First-principles data

When a neutral vacant carbon site (site 2 of 2) in monoclinic Al3 C3 Hf4 Nb2 (C2/c) (24-atom host supercell) is calculated with r2SCAN, the average outward movement of the atoms coordinating the defect site is 0.060 Å and the largest host-atom relaxation distance is 0.098 Å.
When a neutral vacant selenium site (site 4 of 8) in monoclinic Se8 Ta3 W1 (Cm) (36-atom simulation cell, with respect to the elemental phases) is calculated with SevenNet-0 (machine-learned potential) (remark: doubtful: it includes the strain energy of another functional's geometry), the formation enthalpy is 2.14 eV.
We ran r2SCAN on In substituting for Pd (site 2 of 4) in NbPd9Al2 (P4/mmm) (1 in 36) and found that its energy of substitution is -0.56 eV.
We ran r2SCAN on hexagonal Co2 Ge2 Ni1(11-20) surface (P-6m2) (t_film = 7.7 Å) (remark: not the ground state) and found that its γ_surf is 1.44 J/m2.
We ran r2SCAN on a calcium substitutional on barium (7-fold site) in orthorhombic Ba2SiO4 (Pnma) (1-in-8 replacement) and found that its a is 7.446 Å, its length of lattice vector b is 5.748 Å, its lattice parameter c is 10.16 Å, its average bond length at the dopant site (7 nearest neighbors) is 2.577 Å and its volumetric strain based on volume per atom is -2.827 %.
We ran r2SCAN+SOC on Na2Pb2S3 (C2/m) and found that its calculated Eg (direct) is 1.410 eV.
When a niobium substitutional on hafnium (site 2 of 3) in monoclinic Hf3 S7 Se1 Zr1 (Pm) (1-in-6 replacement) is calculated with r2SCANh, the calculated ε(lowest unoccupied) − ε(highest occupied) is 0.000 eV.
When a beryllium substitutional on boron in a sheet of B2 O6 U1 (1-in-6 replacement) is calculated with HISS, the electron affinity is 8.09 eV.
We ran r2SCAN on a neutral vacant indium site in tetragonal As3 Ga2 In2 P1 (P-4m2) (32-atom simulation cell, with respect to the elemental phases) and found that its formation enthalpy is 3.96 eV.
We ran PBEsol+DMFT on a two-dimensional structure of monoclinic Cl1 Cu1 I1 (C2/m) (2 monolayers) and found that its largest local d moment surviving at long times in the paramagnet is 0.025 μB, its maximum equal-time d-shell moment is 0.333 μB and its mass enhancement m*/m is 1.004.
When rhombohedral Ga2 Pd1 Rh1 Sc4 (R-3m) is calculated with LDA, the near-Fermi-level density of states (DOS, window half-width ≈ 0.4 eV) is 0.681 states/eV per atom.
We ran HSE06 on a phosphorus substitutional on nitrogen in tetragonal Ba3 N2 O1 Zn1 (P4/mmm) (1-in-8 replacement) and found that its a is 4.132 Å, its lattice parameter c is 9.430 Å, its d_avg (doped site to nearest atom) is 2.125 Å and its volumetric strain based on volume per atom is 4.290 %.
We ran r2SCAN on trigonal As1 Au1 H1 La1(11-20) surface (P3m1) (t_film = 10.8 Å) and found that its calculated Eg (direct) is 0.713 eV.
When Sb substituting for As in Al3BP3As (Pmm2) (1 in 4) is calculated with HSE06, the calculated largest energy gap near the Fermi level is 1.120 eV and the calculated ε(lowest unoccupied) − ε(highest occupied) is 1.120 eV.
When hexagonal Au2 Nb1(10-10) surface (P6/mmm) (t_film = 16.0 Å) is calculated with r2SCAN, the calculated energy gap is 0.00 eV.
We ran HSEsol on a neutral vacant ruthenium site in tetragonal Co1 Mo1 Ru1 Ti3 (P4mm) (24-atom host supercell) and found that its near-Fermi-level density of states (DOS, window half-width ≈ 0.4 eV) is 0.616 states/eV per atom, its spin polarisation in the vicinity of the Fermi level is 6.30 %, its net magnetic moment of the simulation cell (spin only) is 2.656 μB and its highest spin moment of any atom is 1.633 μB.
We ran PET-OMAD-S (machine-learned potential) on triclinic Al2 Ga2 S2 Se3 Te1 (P1) and found that its bulk modulus is 30 GPa.
When monoclinic Ag2 F4 O2 Ru1 (C2/m) is calculated with r2SCAN+rVV10, the volume per atom is 13.5 A^3/atom.
When a gallium substitutional on tin in tetragonal Cd3 Se4 Sn1 (I-42m) (1-in-4 replacement) is calculated with vdW-DF, the calculated ε(lowest unoccupied) − ε(highest occupied) is 0.000 eV.
When rhombohedral Al1 In1 Se2(11-20) surface (R3m) (t_film = 3.7 Å) is calculated with PET-OMat-S (machine-learned potential), the γ_surf is 0.03 J/m2.
We ran AM05 on orthorhombic Au3 Sn1 (Cmcm) and found that its near-Fermi-level density of states (DOS, window half-width ≈ 0.4 eV) is 0.394 states/eV per atom.
When a chlorine substitutional on selenium (6-fold site) in triclinic Sb2 Se1 Te2 (P-1) (1-in-6 replacement) is calculated with rev-vdW-DF2 (remark: doubtful: it includes the strain energy of another functional's geometry), the energy of substitution is -0.43 eV.
When trigonal C1 Cr1 Mo1 N1 (P3m1) is calculated with LDA (remark: doubtful: it includes the strain energy of another functional's geometry), the enthalpy of formation is -0.48 eV atom⁻¹.
When a neutral vacant iridium site in rhombohedral Cl6 Ir1 Li1 Na2 (R3) (40-atom host supercell) is calculated with PBEsol, the net magnetic moment of the simulation cell (spin only) is 3 μB and the highest spin moment of any atom is 0.430 μB.